First-principles data

Within r2SCAN+rVV10, PbGeSe$_{2}$ in Pm is found to have a lattice thermal conductivity in its best direction at 300 K by the Boltzmann equation in r2SCAN of 2.17 W/(m K).